Simulation summary

We ran HSE06-D3(BJ)//r²SCAN+rVV10 on the reaction O-H* + MoO2Cl2 → O-MoOCl2(OH)* at a full inhibitor layer of acetic acid (bound by AcOH + OH* → C2H3O2* + H2O; 3.9 per nm²), less one molecule per cell, on non-crystalline Ta$_{2}$O$_{5}$ with 4.7 surface OH groups per square nanometer (supercell area of 1.27 nm²) (remark: not checked against measurements; one patch of a glass that a learned potential made; other bonds change too; the slab has a lower form) and found that its energy of the adsorbed products relative to the separated reactants is -1.18 eV.
We ran transition-state theory on rev-vdW-DF2//r²SCAN+rVV10 on the reaction Si3H8 → SiH(SiH3)2* + H* (opening one of the surface's Si-O bonds) on dried amorphous SiO2, with strained, exposed Si and 1.4 free OH per nm² (1.45 nm² cell, gas at 10 Pa) (remark: this method missed its lab check on sticking probabilities; one patch of a glass that a learned potential made; the product can fall back, so it assumes a further step that takes 1 s; the slab has a lower form) and found that its log10 of the site-normalized net reaction rate in s⁻¹ at 150 °C, with competing channels neglected is -1.8, its log10 of the site-normalized net reaction rate in s⁻¹ at 250 °C, with competing channels neglected is -1.7, its log10 of the site-normalized net reaction rate in s⁻¹ at 350 °C, with competing channels neglected is -2.0 and its log10 of the site-normalized net reaction rate in s⁻¹ at 450 °C, with competing channels neglected is -3.3.
When an In atom (bonded to 5 O; 3.75 Å from the defect) at an O vacancy (charge +2; the missing O was bonded to 1 In and 3 Zn; nearest metals Zn at 2.2 Å, In at 2.3 Å, Zn at 2.5 Å, Zn at 2.5 Å and Zn at 3.4 Å) in amorphous mixed oxide of indium, gallium and zinc in the atomic proportions 3:1:2 is calculated with LAK on r²SCAN geometries (remark: such values missed their lab check, which had only other elements; a learned potential made the glass), the ¹¹⁵In quadrupole coupling C_Q (eQV_zz/h) is 231 MHz.
We ran HSE06//r²SCAN+rVV10 on the removal of one surface atom as SiCl(g) on Si(100)-(2×1), with one OH and one H on each dimer, and every OH on the same side of the row, after replacing 1.7 OH per nm² by Cl (1.18 nm² cell) (remark: not checked against measurements; an upper bound) and found that its ΔE$_{rem}$ (minimum over sites found, any ligands supplied by the surface) is 6.09 eV.